Computed values

When hexagonal ordered InGa0.5Al0.5O3 (No. 187) is calculated with HSE06@PBE, the calculated band gap is 3.4 eV. When SnGe (P-6m2) (+2% biaxial strain in the (11-20) plane) is calculated with PBEsol, the calculated band gap is 0.0 eV.